Computed values

[DFT-r2SCAN] monoclinic (P21/c) ZrO2 with Ga on 6.25% of the cation sites and Nb on 6.25% of the cation sites, stress-free, one quasi-random Zr28Ga2Nb2O64 cell (remark: not checked against measurements): ΔE vs. Pca2_1 = -45.0 meV per formula unit
[r2SCAN+rVV10] monoclinic P21/c HfO₂ doped with 3.12% Ti on the cation sites, stress-free, one quasi-random Hf31TiO64 cell (remark: not checked against measurements): ΔE vs. Pca2_1 = -46.2 meV per formula unit
[DFT (LDA)] Lu/Ta co-doped tetragonal ZrO₂ (P42/nmc) with 6.25% Lu and 6.25% Ta on the cation sites, stress-free, one quasi-random Zr28Lu2Ta2O64 cell (remark: the same calculation in r2SCAN+rVV10 missed its lab check): ΔE vs. Pca2_1 = 10.7 meV per formula unit
[DFT (LDA)] bismuth-doped Hf₀.₅Zr₀.₅O₂, monoclinic P21/c polymorph, 12.5% cation-site substitution, 3.12% of O sites vacant as compensation, stress-free, one quasi-random Hf14Zr14Bi4O62 cell (remark: not checked against measurements): ΔE vs. Pca2_1 = -8.8 meV per formula unit
[HSE06 on r2SCAN+rVV10 geometries] monoclinic (P21/c) HfO2 with Si on 6.25% of the cation sites, with the dopants filling adjacent cation planes in turn, normal to the polar phase's c axis, stress-free, Hf30Si2O64 cell (remark: not checked against measurements): ΔE vs. Pca2_1 = -49.7 meV per formula unit
[DFT-r2SCAN] 12.5% Ce-substituted monoclinic ZrO₂, P21/c, with dopant layers occupying successive neighbouring cation planes perpendicular to c of the polar phase, stress-free, Zr28Ce4O64 cell (remark: not checked against measurements): ΔE vs. Pca2_1 = -23.9 meV per formula unit
[DFT-r2SCAN] germanium-doped Hf₀.₂₅Zr₀.₇₅O₂, antipolar orthorhombic phase (Pbca), dopant concentration 6.25% of cation sites, stress-free, one quasi-random Zr23Hf7Ge2O64 cell (remark: not checked against measurements): ΔE vs. Pca2_1 = 20.7 meV per formula unit
[DFT-PBEsol] P42/nmc tetragonal Hf₀.₅Zr₀.₅O₂:(Y,F), Y on 6.25% of cation sites, F on 3.12% of anion sites, stress-free, one quasi-random Hf15Zr15Y2O62F2 cell (remark: the same calculation in r2SCAN+rVV10 missed its lab check): ΔE vs. Pca2_1 = 45.1 meV per formula unit
[DFT-PBEsol] tetragonal P42/nmc HfO₂ with N occupying 3.12% of anion sites and compensating V_O on 1.56% of O sites, stress-free, Hf32O61N2 cell (remark: the same calculation in r2SCAN+rVV10 missed its lab check; the tetragonal cell is distorted, and is tetragonal only on average): ΔE vs. Pca2_1 = 54.4 meV per formula unit
[DFT-r2SCAN] Sm:ZrO₂ in the antipolar Pbca phase, 6.25 cation% Sm, with compensating V_O on 1.56% of O sites, stress-free, one quasi-random Zr30Sm2O63 cell (remark: not checked against measurements): ΔE vs. Pca2_1 = -4.2 meV per formula unit
[r2SCAN+rVV10] lead-doped HfO₂, monoclinic P21/c polymorph, 6.25% cation-site substitution, 3.12% of O sites vacant as compensation, stress-free, one quasi-random Hf30Pb2O62 cell (remark: not checked against measurements): ΔE vs. Pca2_1 = -8.3 meV per formula unit
[r2SCAN+rVV10] tetragonal (P42/nmc) Hf0.5Zr0.5O2 with La on 3.12% of the cation sites and Ta on 3.12% of the cation sites, stress-free, one quasi-random Hf15Zr15LaTaO64 cell (remark: this method missed its lab check): ΔE vs. Pca2_1 = 46.8 meV per formula unit
[DFT (LDA)] antipolar Pbca phase of Hf₀.₅Zr₀.₅O₂ with 6.25% of the cations replaced by Y, another 3.12% by Ce and 1.56% of the O atoms removed for charge compensation, stress-free, one quasi-random Zr15Hf14Y2CeO63 cell (remark: not checked against measurements): ΔE vs. Pca2_1 = -8.1 meV per formula unit
[HSE06 on r2SCAN+rVV10 geometries] antipolar orthorhombic (Pbca) HfO2 with Ca on 6.25% of the cation sites and compensating vacancies on 3.12% of the O sites, stress-free, one quasi-random Hf30Ca2O62 cell (remark: not checked against measurements): ΔE vs. Pca2_1 = -14.5 meV per formula unit
[HSE06 on r2SCAN+rVV10 geometries] O-deficient monoclinic Hf₀.₇₅Zr₀.₂₅O₂ (P21/c) with 1.56% of O sites vacant and uncompensated, stress-free, one quasi-random Hf24Zr8O63 cell (remark: not checked against measurements): ΔE vs. Pca2_1 = -61.1 meV per formula unit
[r2SCAN+rVV10] tetragonal (P42/nmc) ZrO₂ with uncompensated O vacancies on 4.69% of the O sites, stress-free, Zr32O61 cell (remark: this method missed its lab check): ΔE vs. Pca2_1 = 13.3 meV per formula unit
[DFT-r2SCAN] antipolar orthorhombic (Pbca) Hf0.5Zr0.5O2 with Co on 9.38% of the cation sites and compensating vacancies on 4.69% of the O sites, stress-free, one quasi-random Zr15Hf14Co3O61 cell (remark: not checked against measurements): ΔE vs. Pca2_1 = -11.1 meV per formula unit
[DFT-PBEsol] tetragonal (P42/nmc) ZrO2 with Sb on 18.8% of the cation sites and compensating vacancies on 4.69% of the O sites, stress-free, one quasi-random Zr26Sb6O61 cell (remark: the same calculation in r2SCAN+rVV10 missed its lab check; the tetragonal cell is distorted, and is tetragonal only on average): ΔE vs. Pca2_1 = -28.1 meV per formula unit
[HSE06 on r2SCAN+rVV10 geometries] neodymium-doped ZrO₂, monoclinic P21/c polymorph, 12.5% cation-site substitution, 3.12% of O sites vacant as compensation, stress-free, one quasi-random Zr28Nd4O62 cell (remark: not checked against measurements; the polar phase is strongly distorted): ΔE vs. Pca2_1 = -24.1 meV per formula unit
[DFT-r2SCAN] (La, Ta):ZrO₂, antipolar orthorhombic Pbca, La/(all cations) = 3.12%, Ta/(all cations) = 3.12%, stress-free, one quasi-random Zr30LaTaO64 cell (remark: not checked against measurements): ΔE vs. Pca2_1 = -10.3 meV per formula unit
[r2SCAN+rVV10] non-polar orthorhombic (Pbcn) HfO2 with Sn on 3.12% of the cation sites and uncompensated vacancies on 3.12% of the O sites, stress-free, one quasi-random Hf31SnO62 cell (remark: not checked against measurements): ΔE vs. Pca2_1 = 64.0 meV per formula unit
[DFT-r2SCAN] non-polar orthorhombic HfO₂ (space group Pbcn) doped with 6.25 cat.% Sn, stress-free, one quasi-random Hf30Sn2O64 cell (remark: not checked against measurements): ΔE vs. Pca2_1 = -2.3 meV per formula unit
[HSE06 on r2SCAN+rVV10 geometries] tetragonal (P42/nmc) phase of ZrO₂ doped with Sr on 6.25% of cation sites, with 3.12% of the O sites vacant for charge compensation, stress-free, one quasi-random Zr30Sr2O62 cell (remark: the same calculation in r2SCAN+rVV10 missed its lab check): ΔE vs. Pca2_1 = -8.4 meV per formula unit
[DFT-PBEsol] tin-doped Hf₀.₅Zr₀.₅O₂, antipolar orthorhombic phase (Pbca), dopant concentration 18.8% of cation sites, stress-free, one quasi-random Hf13Zr13Sn6O64 cell (remark: not checked against measurements): ΔE vs. Pca2_1 = -8.2 meV per formula unit